titanium interstitial embedded in the layer of an unsupported 2H-WS₂ monolayer by r2SCAN+rVV10 => charge state with the lowest formation energy at midgap EF 0.00 e